When BrLaS4Sc2 in P4/mmm is calculated with HSE06, the calculated energy band gap is 1.52 eV. We ran rigid-ion Morse (force field) on MgO3Zn2 in P3m1 ((0001) biaxial strain, ε = +0.75%) and found that its average volume per atom is 11.8 Å3/atom. When Co2FeNi in P-6m2 is calculated with revPBE, the calculated energy band gap is 0.00 eV. When In4Ni in Ccce ((001) biaxial strain, ε = +2%) is calculated with PBEsol (remark: doubtful: the cell's symmetry or starting geometry may have kept it from a lower structure), the E(ε) − E(0) is 8.462 meV per atom and the mean in-plane normal stress in the tension-positive convention is 2.195 GPa. When H-BLaO3 in P21/m ([001] axis strained uniaxially by -1%) is calculated with PBE, the lowest zone-center optical phonon frequency (negative if imaginary) is 63.70 cm-1, the average high-frequency dielectric constant is 3.699 and the static refractive index n(0) averaged over directions is 1.923. In experiments on unstrained BLaO3 (Pnma), the refractive index is 1.856 (at 589 nm, middle principal value). When C54 Si2Ti ((001) biaxial strain, ε = +1.2%) is calculated with PBE, the longest center-to-vertex distance in the Ti coordination polyhedron is 2.815 angstrom and the out-of-plane strain normal to (001) is -0.381 %. When CdMg2O4Zn in Cm is calculated with PBEsol, the average volume per atom is 10.5 Å3/atom. We ran PET-MAD-S 1.6 (machine-learned potential) on chalcopyrite ZnSnP2 in I-42d and found that its average volume per atom is 22.7 Å3/atom.